According to PBEsol+DMFT, the V_Cr⁰ defect (site 3 of 3) in trigonal C1 Cr1 Hf1 N1 [P3m1, no. 156] (48-atom cell) has a largest lasting moment of a d shell in the paramagnet of 2.627 μB and a largest instantaneous moment of a d shell of 2.981 μB.

According to HSE06+D3(BJ), a two-dimensional (2D) nanosheet of monoclinic Nb1 S2 Se2 W1 [C2/m, no. 12] (1 layer) has a calculated band gap of 0.00 eV.

At the HSE12s level, the Al_Cr defect in AlB2-type CrB2 [P6/mmm, no. 191] (25% Al) shows a density of states within about 0.4 eV of the Fermi level of 0.158 states/eV per atom, a spin polarisation near the Fermi level of 14.12 %, a net spin moment of the cell of 7.163 μB and a largest spin moment on one atom of 2.617 μB.

At the PBEsol level, Zr substituting for Al in A15 Mo3Al [Pm-3n] (1 in 8) shows a density of states within about 0.4 eV of the Fermi level of 0.483 states/eV per atom.

According to PBEsol, Re substituting for Mn in SrMnP [P4/nmm] (1 in 8) has a substitution energy of 0.73 eV.

At the HSE06+SOC level, orthorhombic Br5 Sn2 Tl1 [Fmmm, no. 69] shows a calculated widest gap near the Fermi level of 3.099 eV and a calculated gap between filled and empty levels of 3.099 eV.

At the HSE06 level, the (001) face of monoclinic Cl6 Pb2 Pd1 [P21/c, no. 14] (16.1 Å film) shows a calculated smallest direct gap of 2.990 eV.

According to PBEsol, SrIr2Si2 [Fmmm] (remark: doubtful: it relaxed to a cell whose proportions differ from the given one's by over 8%) has a volume of 17.4 Å³/atom.

At the WC level, Fe substituting for Ta (site 1 of 2) in BiTaO4 [P-1] (1 in 4) shows a net spin moment of the cell of 3 μB and a largest spin moment on one atom of 2.116 μB.

According to HSE06, monoclinic Ag3 Al1 [C2/c, no. 15] has a calculated band gap of 0.00 eV.

At the rMS-RPBEl level, monoclinic Au1 Cu2 Lu4 Pd1 [Pm, no. 6] (remark: doubtful: it includes the strain energy of another functional's geometry) shows a formation energy of -0.61 eV/atom.

At the SevenNet-l3i5 (machine-learned potential) level, the Ti_Ta⁰ defect in trigonal Si1 Ta1 Ti1 [P31m, no. 157] (27-atom cell, from the pure elements) shows a formation energy of -0.31 eV.